Calculated properties

With r2SCAN, we obtain for NbV5Mo2 (space group I4/mmm) an elastic tensor component C$_{44}$ of 41.1 GPa and an elastic tensor component C$_{66}$ of 44.3 GPa.
Calculations on tetragonal AgPt$_4$Pd$_5$ (space group No. 123) with r2SCAN yield an elastic tensor component C$_{66}$ of 29.3 GPa.
With r2SCAN, we obtain for tetragonal IrCoMn$_4$Si$_2$ (space group No. 115) an elastic tensor component C$_{66}$ of 17.7 GPa.
With r²SCAN+rVV10, we obtain for monoclinic ZnAgBa$_2$N (space group No. 11) an elastic tensor component C$_{35}$ of 6.3 GPa.
Calculations on tetragonal RhNi$_2$ScB (space group No. 123) with r2SCAN yield an elastic tensor component C$_{44}$ of 16.0 GPa.
With r2SCAN, we obtain for orthorhombic Zn$_8$Pd$_3$Sr$_3$ (space group No. 71) an elastic tensor component C$_{22}$ of 36.5 GPa.
With r²SCAN+rVV10, we obtain for IrMoSe4 (space group P1) an elastic tensor component C$_{44}$ of 21.6 GPa, an elastic tensor component C$_{55}$ of 56.7 GPa, an elastic tensor component C$_{66}$ of 9.7 GPa, an elastic tensor component C$_{14}$ of 8.6 GPa, an elastic tensor component C$_{15}$ of -0.3 GPa and an elastic tensor component C$_{16}$ of 0.4 GPa.
With r2SCAN, we obtain for monoclinic AuPtPd$_2$Ba$_8$ (space group No. 10) an elastic tensor component C$_{33}$ of 30.9 GPa.
With r²SCAN+rVV10, we obtain for monoclinic Ta$_2$HfTe$_6$ (space group No. 12) an elastic tensor component C$_{15}$ of 2.5 GPa and an elastic tensor component C$_{25}$ of 4.2 GPa.
With r²SCAN+rVV10, we obtain for monoclinic In$_5$MgTe$_8$ (space group No. 5) an elastic tensor component C$_{46}$ of 0.8 GPa.
Calculations on MnPtGeO6 (space group P-31c) with r²SCAN+U yield an elastic tensor component C$_{12}$ of 117 GPa, an elastic tensor component C$_{13}$ of 112 GPa, an elastic tensor component C$_{33}$ of 242 GPa and an elastic tensor component C$_{15}$ of -23.2 GPa.
With r2SCAN, we obtain for tetragonal ZnTi$_2$HfN (space group No. 123) an elastic tensor component C$_{12}$ of 172 GPa and an elastic tensor component C$_{66}$ of 65.5 GPa.
Calculations on tetragonal Zr$_3$PbO$_8$ (space group No. 121) with r2SCAN yield an elastic tensor component C$_{66}$ of 8.6 GPa.
With r²SCAN+U, we obtain for MnRhO4 (space group I41md) an elastic tensor component C$_{66}$ of 19.2 GPa.
Calculations on monoclinic Al$_9$Pd$_3$Y$_2$ (space group No. 15) with r2SCAN yield an elastic tensor component C$_{15}$ of 3.5 GPa, an elastic tensor component C$_{25}$ of -0.9 GPa and an elastic tensor component C$_{35}$ of 2.8 GPa.
With r²SCAN+U, we obtain for CrRuO4 (space group Cmmm) an elastic tensor component C$_{66}$ of 18.0 GPa.
With r²SCAN+U, we obtain for triclinic RuCoCa$_2$O$_6$ (space group No. 2) an elastic tensor component C$_{44}$ of 57.1 GPa, an elastic tensor component C$_{55}$ of 91.7 GPa, an elastic tensor component C$_{66}$ of 79.7 GPa, an elastic tensor component C$_{14}$ of -5.8 GPa, an elastic tensor component C$_{15}$ of 15.4 GPa and an elastic tensor component C$_{16}$ of 5.2 GPa.